First-principles data

Formula, Symmetry, Case, expt., Method, Remark, Result
TaK3O8, I-42m, "Hf incorporated on the Ta sublattice (HfTa), substituted fraction x = 1/4", -, r2SCAN, -, a-axis length 6.831 Å; lattice parameter c 7.795 Å; average distance from the impurity site to the 8 nearest atoms 2.110 Å; relative change in volume per atom 0.934 %
Mn2ZnSe4, I41/amd, -, -, LDA, -, electronic density of states near the Fermi level (within about 0.4 eV) 0.501 states/eV per atom; spin polarization near the Fermi level 40.78 %; maximum site-projected spin moment 3.742 Bohr magnetons
Ir3V(1 0 0) slab, I4/mmm, 5.7 Å thick film, -, r2SCAN, -, electronic density of states near the Fermi level (within about 0.2 eV) 1.240 states/eV per atom
β-Si3N4, P63/m, "neutral N-on-Si antisite, 28-atom cell, N-rich", -, PET-OMat-S (machine-learned potential), -, E_f 7.03 eV
thenardite (Na2SO4), Fddd, "neutral Na interstitial (Na_{i}), 42 atoms per supercell", -, r2SCAN, -, maximum change in position of a host atom 0.446 Å
HfZrO4, Pc, "(010) surface, 15.7 Å film", -, PBE0@PBE, -, valence band maximum below the vacuum level 8.90 eV
Cd3F2BrCl3, Fmm2, -, -, PBEsol, doubtful, harmonic average of the effective mass of holes over crystal directions 0.883 m_e
stannite Cu2HgGeS4, I-42m, under +1.5% of biaxial strain in the (001) plane, "unstrained Cu2HgGeS4 (high-temperature orthorhombic, Pmn21): band gap 1.6 eV", HSE06+D3(BJ)-ATM, doubtful, calculated largest energy gap near the Fermi level 0.858 eV; calculated energy gap between occupied and unoccupied states 0.858 eV